Calculated properties

crystal; symmetry; functional; mean atomic volume [Å³/atom]
monoclinic KFeNbTe3; P2_1/m, #11; r2SCAN+rVV10; 27.6
rhombohedral Ba2SrPt7B2; R-3m, #166; r²SCAN; 18.1
orthorhombic Nb3Rh3Pd2; Pmmm, #47; r²SCAN; 15.3
cubic Rb8Zr6GeBr20; Fm-3m, #225; r2SCAN+rVV10; 32.6
tetragonal NiRh3Al4; P4/mmm, #123; r²SCAN; 12.9
miguelromeroite (Mn5(HAsO4)2(AsO4)2·4H2O); -; r2SCAN+U; 10.5
triclinic C10H13N3O6; P1, #1; r2SCAN+rVV10; 8.5
NiAu2ScO6; C2/c; r2SCAN+U; 12.4
orthorhombic Y3MgRhIr2Zn2; Amm2, #38; r²SCAN; 19.3
cubic LaPd7O12; Im-3, #204; r²SCAN; 11.2
tetragonal VPt8; I4/mmm, #139; r²SCAN; 15.0
LiPb2CeS4; P2/m; r²SCAN; 24.9
tetragonal LiLuOSe; P4/nmm, #129; r²SCAN; 16.2
tetragonal RuO2F2; P4_12_12, #92; r²SCAN; 11.9
hexagonal Sc2Ga; P6_3/mmc, #194; r²SCAN; 20.3
tetragonal Sc2MgHfN; P4/mmm, #123; r²SCAN; 18.0
cubic Rb2ZnF6; Fm-3m, #225; r²SCAN; 16.9
PaHSeBr; R3m; r2SCAN+rVV10; 22.7
monoclinic CePr5N6; C2/m, #12; r²SCAN; 17.3
tetragonal Ba2CuAu3Sb4; P-4m2, #115; r2SCAN+rVV10; 25.7
trigonal Rb3Cu2PdCl9; P-3m1, #164; r²SCAN; 23.3
tetragonal YRhZnGe2; I-4m2, #119; r²SCAN; 17.5
monoclinic Sc4PSe2S; P2/m, #10; r²SCAN; 19.3
monoclinic CaZnInBr5; C2/c, #15; r2SCAN+rVV10; 32.7